Simulation summary

## pristine Mo(110), H2O adsorbed on a full inhibitor layer of trimethoxy(propyl)silane (bound by Si(nPr)(OMe)3 → SiC5H13O2* + CH2O* + ½ H2; 2.0 per nm²), 1.54 nm² cell
r2SCAN+rVV10 results
shortest distance from the molecule's O to the surface's Mo: 2.30 Å
shortest distance from the molecule's H to the surface's O: 1.78 Å
largest O-H bond stretch on adsorption: 3 %
Bader charge of the adsorbate: -0.02 e